| compound | symmetry | case | method | remark | result | experiment |
|---|---|---|---|---|---|---|
| Ca<sub>5</sub>NbO<sub>6</sub> (calcium niobium oxide) | No. 12 | +2.4% [100] uniaxial strain | HSE06 | - | volume 13.3 Å³ per atom | - |
| TiRuTe | F-43m | - | r²SCAN | without LO-TO splitting | highest zone-center phonon frequency 234 cm⁻¹ | - |
| Pt2IrCu3 | P4/mmm | - | r²SCAN | - | density of states within about 0.2 eV of the Fermi level 1.149 states/eV per atom; Drude plasma energy (mean over directions) 6.199 eV; Drude plasma energy (in the basal plane) 6.730 eV; Drude plasma energy (along c) 4.971 eV; resistivity times mean free path, ρλ (mean over directions) 6.434 10⁻¹⁶ Ω m²; resistivity times mean free path, ρλ (in the basal plane) 5.425 10⁻¹⁶ Ω m² | - |
| ZrSiC<sub>2</sub> | No. 156 | (0001) biaxial strain, ε<sub>∥</sub> = +2.4%, ε<sub>⊥</sub> = 0 | TASK | - | calculated band gap 1.46 eV | - |
| Ta-Co compound Ta<sub>2</sub>Co | No. 140 | (001) biaxial strain, ε<sub>∥</sub> = -3%, ε<sub>⊥</sub> = 0 | HSE06 | - | calculated band gap 0.00 eV | unstrained Ta2Co (C16, I4/mcm): band gap 0 eV (a metal, no gap) |
| Ba-Ca-Cu-Al compound BaCaCuAl | No. 160 | - | r²SCAN | - | formation energy -0.13 eV per atom | - |
| ZrPdSi (zirconium palladium silicide) | No. 62 | - | r²SCAN | - | formation energy -1.05 eV per atom | - |
| Hg2SnSiP4 | I-4 | - | vdW-DF-C09 | - | lowest optical phonon at the zone centre (negative if imaginary) 39.10 cm⁻¹ | - |
| Cd4S3Te | Amm2 | - | OFR2 | - | calculated band gap 0.42 eV | - |
| Mg-La-Pd-Ga compound MgLaPd<sub>2</sub>Ga | No. 119 | - | LDA | - | volume 19.3 Å³ per atom | - |
| Nb-Tl compound Nb<sub>2</sub>Tl | No. 139 | - | LDA | - | volume 18.9 Å³ per atom | - |
| Ca3CuAg2 | P4/mmm | - | PBEsol | - | density of states within about 0.2 eV of the Fermi level 0.773 states/eV per atom; shear modulus (Hill average) 18.39 GPa; Young's modulus (Hill average) 48.23 GPa; elastic constant C11 63.38 GPa; elastic constant C12 30.89 GPa; elastic constant C13 35.09 GPa | - |